DFT results

Rb2LiNp2S6 (C2/m)
functional: r²SCAN+rVV10
principal EFG component Vzz at the Rb site: -6.02 ×10²¹ V/m²
asymmetry parameter η of the Rb EFG tensor: 0.34
magnitude of CQ(Rb): 19.4 MHz
highest zero-field quadrupole resonance frequency of the Rb nuclei: 9.89 MHz
principal EFG component Vzz at the Li site: 0.033 ×10²¹ V/m²
asymmetry parameter η of the Li EFG tensor: 0.21

LaY4S5 (Immm)
functional: r²SCAN
principal EFG component Vzz at the La site: -6.79 ×10²¹ V/m²
asymmetry parameter η of the La EFG tensor: 0.45
magnitude of CQ(La): 33.8 MHz
highest zero-field quadrupole resonance frequency of the La nuclei: 7.10 MHz

PdRh2Y5 (I4/mcm)
functional: r²SCAN
principal EFG component Vzz at the Rh site: -6.93 ×10²¹ V/m²
asymmetry parameter η of the Rh EFG tensor: 0.29
principal EFG component Vzz at the Pd site: -3.97 ×10²¹ V/m²
asymmetry parameter η of the Pd EFG tensor: 0.00
magnitude of CQ(Pd): 63.4 MHz
highest zero-field quadrupole resonance frequency of the Pd nuclei: 19.0 MHz

AlF6SrTl (Imma)
functional: r²SCAN
principal EFG component Vzz at the Al site: 2.74 ×10²¹ V/m²
asymmetry parameter η of the Al EFG tensor: 0.00
magnitude of CQ(Al): 9.72 MHz
highest zero-field quadrupole resonance frequency of the Al nuclei: 2.92 MHz

Pb3O2(SO4) (P21/m)
functional: r²SCAN+rVV10
principal EFG component Vzz at the S site: -1.29 ×10²¹ V/m²
asymmetry parameter η of the S EFG tensor: 0.44
magnitude of CQ(S): 2.16 MHz
highest zero-field quadrupole resonance frequency of the S nuclei: 1.11 MHz

GaI6K2Y (R3)
functional: r²SCAN+rVV10
principal EFG component Vzz at the Y site: 0.21 ×10²¹ V/m²
asymmetry parameter η of the Y EFG tensor: 0.00
principal EFG component Vzz at the Ga site: 0.38 ×10²¹ V/m²
asymmetry parameter η of the Ga EFG tensor: 0.00
magnitude of CQ(Ga): 1.58 MHz
highest zero-field quadrupole resonance frequency of the Ga nuclei: 0.792 MHz

HfPd4Zr3 (Pm)
functional: r²SCAN
principal EFG component Vzz at the Hf site: 13.2 ×10²¹ V/m²
asymmetry parameter η of the Hf EFG tensor: 0.84
magnitude of CQ(Hf): 1072 MHz
highest zero-field quadrupole resonance frequency of the Hf nuclei: 212 MHz

Ti2IrPdCu2Ga2 (P-4m2)
functional: r²SCAN
principal EFG component Vzz at the Ti site: -1.78 ×10²¹ V/m²
asymmetry parameter η of the Ti EFG tensor: 0.85
magnitude of CQ(Ti): 10.6 MHz
highest zero-field quadrupole resonance frequency of the Ti nuclei: 2.10 MHz
principal EFG component Vzz at the Pd site: -0.63 ×10²¹ V/m²
asymmetry parameter η of the Pd EFG tensor: 0.00

C9H14CuF3O3S (P-1)
functional: r²SCAN+rVV10
principal EFG component Vzz at the Cu site: -5.08 ×10²¹ V/m²
asymmetry parameter η of the Cu EFG tensor: 0.44
magnitude of CQ(Cu): 27.0 MHz
highest zero-field quadrupole resonance frequency of the Cu nuclei: 14.0 MHz
principal EFG component Vzz at the S site: -2.06 ×10²¹ V/m²
asymmetry parameter η of the S EFG tensor: 0.53

BiIn3Pd4Sr2 (P-4m2)
functional: r²SCAN
principal EFG component Vzz at the Sr site: -1.09 ×10²¹ V/m²
asymmetry parameter η of the Sr EFG tensor: 0.04
magnitude of CQ(Sr): 8.07 MHz
highest zero-field quadrupole resonance frequency of the Sr nuclei: 1.35 MHz
principal EFG component Vzz at the Bi site: -29.3 ×10²¹ V/m²
asymmetry parameter η of the Bi EFG tensor: 0.00

BiCLa4Te (Cmcm)
functional: r²SCAN+rVV10
principal EFG component Vzz at the Te site: 5.07 ×10²¹ V/m²
asymmetry parameter η of the Te EFG tensor: 0.57

Ba2CdS2I2 (I4/mmm)
functional: r²SCAN+rVV10
principal EFG component Vzz at the Ba site: -1.80 ×10²¹ V/m²
asymmetry parameter η of the Ba EFG tensor: 0.00
magnitude of CQ(Ba): 10.2 MHz
highest zero-field quadrupole resonance frequency of the Ba nuclei: 5.12 MHz
principal EFG component Vzz at the Cd site: 19.4 ×10²¹ V/m²
asymmetry parameter η of the Cd EFG tensor: 0.00

AgAlAu (P-6m2)
functional: r²SCAN
principal EFG component Vzz at the Ag site: -0.72 ×10²¹ V/m²
asymmetry parameter η of the Ag EFG tensor: 0.00
principal EFG component Vzz at the Al site: 2.24 ×10²¹ V/m²
asymmetry parameter η of the Al EFG tensor: 0.00
magnitude of CQ(Al): 7.93 MHz
highest zero-field quadrupole resonance frequency of the Al nuclei: 2.38 MHz

Sc3AgZn8 (R3m)
functional: r²SCAN
principal EFG component Vzz at the Ag site: 0.21 ×10²¹ V/m²
asymmetry parameter η of the Ag EFG tensor: 0.00

Ga9Rh2Sr (P6/mmm)
functional: r²SCAN
principal EFG component Vzz at the Sr site: -0.91 ×10²¹ V/m²
asymmetry parameter η of the Sr EFG tensor: 0.00
magnitude of CQ(Sr): 6.72 MHz
highest zero-field quadrupole resonance frequency of the Sr nuclei: 1.12 MHz
principal EFG component Vzz at the Rh site: -1.22 ×10²¹ V/m²
asymmetry parameter η of the Rh EFG tensor: 0.00

Ca8Mn5O24Ti3 (P4/mmm)
functional: r²SCAN+U
principal EFG component Vzz at the Ca site: -0.13 ×10²¹ V/m²
asymmetry parameter η of the Ca EFG tensor: 0.17
magnitude of CQ(Ca): 0.129 MHz
highest zero-field quadrupole resonance frequency of the Ca nuclei: 0.027 MHz

BaBi2CdK2 (Pmc2_1)
functional: r²SCAN+rVV10
principal EFG component Vzz at the Ba site: 4.37 ×10²¹ V/m²
asymmetry parameter η of the Ba EFG tensor: 0.02
magnitude of CQ(Ba): 24.9 MHz
highest zero-field quadrupole resonance frequency of the Ba nuclei: 12.5 MHz
principal EFG component Vzz at the Cd site: -4.18 ×10²¹ V/m²
asymmetry parameter η of the Cd EFG tensor: 0.72

Nb2NiO6 (Pbcn)
functional: r²SCAN+U
principal EFG component Vzz at the Ni site: -1.15 ×10²¹ V/m²
asymmetry parameter η of the Ni EFG tensor: 0.15
magnitude of CQ(Ni): 4.49 MHz
highest zero-field quadrupole resonance frequency of the Ni nuclei: 2.25 MHz
principal EFG component Vzz at the Nb site: 7.87 ×10²¹ V/m²
asymmetry parameter η of the Nb EFG tensor: 0.27

Ag3Al2Ga (Pmmn)
functional: r²SCAN
principal EFG component Vzz at the Ga site: -2.74 ×10²¹ V/m²
asymmetry parameter η of the Ga EFG tensor: 0.19
magnitude of CQ(Ga): 11.3 MHz
highest zero-field quadrupole resonance frequency of the Ga nuclei: 5.69 MHz
principal EFG component Vzz at the Al site: -1.25 ×10²¹ V/m²
asymmetry parameter η of the Al EFG tensor: 0.35

Fe2Pd8Pt (C2/m)
functional: r²SCAN
principal EFG component Vzz at the Fe site: -1.55 ×10²¹ V/m²
asymmetry parameter η of the Fe EFG tensor: 0.61

Zr3RhS (Cmcm)
functional: r²SCAN
principal EFG component Vzz at the Rh site: 12.3 ×10²¹ V/m²
asymmetry parameter η of the Rh EFG tensor: 0.76
principal EFG component Vzz at the S site: 0.90 ×10²¹ V/m²
asymmetry parameter η of the S EFG tensor: 0.37
magnitude of CQ(S): 1.52 MHz
highest zero-field quadrupole resonance frequency of the S nuclei: 0.775 MHz

InMg2Sn2 (Cmmm)
functional: r²SCAN
principal EFG component Vzz at the Mg site: -0.21 ×10²¹ V/m²
asymmetry parameter η of the Mg EFG tensor: 0.86
magnitude of CQ(Mg): 1.02 MHz
highest zero-field quadrupole resonance frequency of the Mg nuclei: 0.275 MHz
principal EFG component Vzz at the In site: 5.76 ×10²¹ V/m²
asymmetry parameter η of the In EFG tensor: 0.58

Np(BF4)3 (P63/m)
functional: r²SCAN+U
principal EFG component Vzz at the B site: -0.99 ×10²¹ V/m²
asymmetry parameter η of the B EFG tensor: 0.06
magnitude of CQ(B): 0.969 MHz
highest zero-field quadrupole resonance frequency of the B nuclei: 0.485 MHz

CaGa2MgPt2 (P-3m1)
functional: r²SCAN
principal EFG component Vzz at the Ca site: -1.40 ×10²¹ V/m²
asymmetry parameter η of the Ca EFG tensor: 0.00
magnitude of CQ(Ca): 1.38 MHz
highest zero-field quadrupole resonance frequency of the Ca nuclei: 0.297 MHz
principal EFG component Vzz at the Mg site: 0.74 ×10²¹ V/m²
asymmetry parameter η of the Mg EFG tensor: 0.00